First-principles data

a-In-Zn-O (cation ratio In:Zn = 1:2), hydroxyl's O at interstitial H (charge +1) / LAK with a full core hole on r2SCAN geometries (remark: such values missed their lab check; a learned potential made the glass; some sites aren't minima in HSE06; some sites include a lasting rearrangement of the glass) / shift of the centroid of the O K-edge absorption (relative to the same atom without the defect, mean over the 9 sites where it's bonded to 1 In and 2 Zn) 0.97 eV / shift of the centroid of the O K-edge absorption (relative to the same atom without the defect, mean over the 6 sites where it's bonded to 3 Zn) 1.13 eV
cubic InP in No. 216, interstitial La ($\mathrm{La_{i}}$) diffusion, path: the lowest for long-range travel, charge +3 / GGA-PBEsol (remark: a rival form or path lies close; the same calculation in r2SCAN missed its lab check) / lowest principal value of the saddle's elastic dipole less the ground state's orientation average (positive if it expands the crystal) -5.3 eV / middle principal value of the saddle's elastic dipole less the ground state's orientation average (positive if it expands the crystal) -2.4 eV / highest principal value of the saddle's elastic dipole less the ground state's orientation average (positive if it expands the crystal) -1.2 eV
gas-phase proton-transfer reaction Al(C$_2$H$_5$)$_3$ + HBr → Al(C$_2$H$_5$)$_2$Br + C$_2$H$_6$ / transition-state theory with Eckart tunneling on CCSD(T)//ωB97X-D3(BJ) (remark: the same calculation in ωB97M-V missed its lab check on rates; overstated, as the saddle lies below the reactants; its basis overbinds saddles with such heavy atoms, so the barrier is probably too low) / log10 of the rate constant in cm³ molecule⁻¹ s⁻¹ (100 °C, high-pressure limit) -12.9 / log10 of the rate constant in cm³ molecule⁻¹ s⁻¹ (200 °C, high-pressure limit) -13.0 / log10 of the rate constant in cm³ molecule⁻¹ s⁻¹ (300 °C, high-pressure limit) -13.0 / log10 of the rate constant in cm³ molecule⁻¹ s⁻¹ (400 °C, high-pressure limit) -13.0
anatase TiO$_2$, $\mathrm{Ca_{Ti}}$ defect / HSE06 hybrid DFT (remark: the host's gap is unsure) / transition level above valence band (+1/0) 0.98 eV / transition level below conduction band (+1/0) 2.69 eV / transition level above valence band (0/-2) 1.32 eV